Calculated properties

* o-hafnium oxide [Pca21], defect pair of a H interstitial and Sr substituting for Hf, charge 0, spin 1/2, about C1 symmetry, nucleus: Hf with 7 O at 2.01 to 2.26 Å, 2.08 Å from the atom with the most spin: PBEsol on HSE06 geometries (remark: this charge is never the stable one; the electron may be partly the host's own) Voronoi atomic spin population ρ -0.009 electrons
* α-In2Se3-type In2SeTe2 monolayer ordered Se-In-Te-In-Te upward, reversed form, fourfold metal above, in the cell of the polar form with fourfold metal below: r2SCAN+rVV10 (remark: not checked against measurements) top of the valence band at 0.09 of the distance from Γ to M referred to the vacuum level above -4.770 eV, E_CBM at Γ w.r.t. the vacuum above the top surface -3.784 eV
* wurtzite GaN co-doped with Zn (8.33% of cation sites) and Zr (8.33% of cation sites), (0001) layer under equibiaxial strain of +2%, one Ga40Zn4Zr4N48 special quasi-random cell, domain-wall-free polarity inversion through the h-BN-like layered structure: r2SCAN+rVV10 (remark: this method missed its lab check; real films switch at far lower fields) forward-switching intrinsic E_c, from the steepest gradient of the energy–polarization path 29.8 MV/cm, ideal coercive field from the steepest point of the switching energy profile, backward 30.0 MV/cm
* Pd diffusion along the Σ5 (210)[001] symmetric tilt grain boundary in fcc Ir: DFT-r2SCAN (remark: this method missed its lab check) activation energy for migration of the Pd–vacancy pair on Ir sites along [001] 1.85 eV, activation energy for migration of the Pd–vacancy pair on Ir sites along [1-20] 2.03 eV, Pd interstitial/interstitialcy migration energy, [001] direction 1.68 eV, Pd interstitial/interstitialcy migration energy, [1-20] direction 2.15 eV
* a-SiO2/a-InGaZnO4 stack, O atom (bonded to 1 H at 0.97 Å, 1 Si at 1.67 Å and 1 Zn at 2.05 Å; bonded to the added H; at the interface) at interstitial H (charge +1; 0.6 Å into the amorphous SiO2 from the interface) in a stack: r2SCAN ΔSCF on HSE06 geometries (remark: atoms' shifts narrowly missed their lab check; one small model of the interface) O 1s binding energy shift relative to the average inside the defect-free amorphous InGaZnO4 3.64 eV
* clean Si(001)-2×1, band of the wag of AsH2 bonded to Si (mixed with the antisymmetric Si-C stretch of CH bonded to three Si; skeletal bend at CH bonded to three Si; one mode per cell) at the reacting site after the step AsH3(g) → AsH2* + H* (at the two atoms of one dimer (bare Si and bare C)), 2.4 nm² cell: r2SCAN+rVV10 (remark: the product may have lower forms; less sure, as it couples to atoms that were held) ν̃_harm 580 cm-1
* SiH3CH3 on EtCp-covered Ni/Si-terminated NiSi(111) (1.9 EtCp per nm²), slab area 1.54 × 10⁻¹⁴ cm² per cell: optB88-vdW//rev-vdW-DF2 (remark: the same calculation in rev-vdW-DF2 missed its lab check on clean surfaces; the clean surface's cell may differ in width; it binds differently on the clean surface) ΔE_ads relative to the clean surface (positive = weaker adsorption) 0.11 eV
* layered hexagonal GaN co-doped with 8.33 cat% Zn and 8.33 cat% Si, held flat, in-plane lattice fixed to that of wurtzite (0001) at +2% biaxial strain, one Ga40Zn4Si4N48 special quasirandom structure: r2SCAN+rVV10 (remark: not checked against measurements) cell length a 3.225 angstrom, unit-cell edge c 4.815 angstrom
* amorphous oxide with a metal composition of In:Ga:Zn = 2:1:2, O atom (bonded to 1 Ga and 3 Zn; 3.43 Å from the defect) at an O vacancy (charge +2; the missing O was bonded to 1 In, 1 Ga and 2 Zn; nearest metals Ga at 2.1 Å, Zn at 2.4 Å, In at 2.6 Å, Zn at 2.8 Å and In at 3.1 Å): LAK on r2SCAN geometries (remark: such values missed their lab check; a learned potential made the glass; includes a lasting rearrangement of the glass) NQCC C_Q for ¹⁷O 1.40 MHz
* lone Mo atom adsorbed on Au(111) with both in-plane lattice constants expanded by 3%: transition-state theory on r2SCAN+rVV10 (remark: not checked against measurements; the adatom is metastable, as it's lower once it enters or rearranges the surface; functionals disagree on its spin; only a scale, as the barrier is under 3 kT) surface-diffusion hop rate per path, lowest-barrier direction, 100 °C 1.9e+11 s⁻¹, surface-diffusion hop rate per path, lowest-barrier direction, 250 °C 4e+11 s⁻¹, surface-diffusion hop rate per path, lowest-barrier direction, 400 °C 5.9e+11 s⁻¹
* alpha-quartz silica, defect pair of a Si vacancy and S substituting for O, most favourable atomic arrangement for each defect charge: DFT-r2SCAN (remark: depends on the cell's size; not checked against measurements) charge-state -2 relaxation volume, Fermi level pinned to the valence band edge 2.3 Å^3, defect relaxation volume in charge state -2 at E_F = E_CBM -27.6 Å^3, strain derivative of the defect formation energy, dE_f/dε, for biaxial tension in the (001) plane, q = -2, E_F at the VBM -55 meV/%, strain sensitivity of the defect formation energy under [100] uniaxial tensile stress, signed minimum over orientations (q = -2, Fermi level at VBM) -46 meV/%, maximum strain derivative of the defect formation energy over orientations, uniaxial tension along [100], charge state -2, Fermi level at the VBM -8 meV/%
* Ga-Zn-O in the amorphous phase (Ga:Zn at. ratio 5:1), O atom (bonded to 2 Ga and 1 Zn; 3.17 Å from the defect) at interstitial H (charge -1; as a hydroxyl; nearest metals Zn at 2.3 Å, Ga at 2.3 Å, Ga at 2.4 Å, Ga at 2.7 Å and Ga at 3.0 Å): DFT-r2SCAN (remark: not checked against measurements; a learned potential made the glass; metals trap two of the electrons; includes a lasting rearrangement of the glass; without the cell's charged background, about 0.2 eV higher per unit of positive charge; with the core hole its sign may differ) initial-state O 1s core-level binding energy shift relative to the O average in the defect-free film -0.41 eV, initial-state O 1s core-level binding energy shift relative to the same atom in the defect-free structure 0.04 eV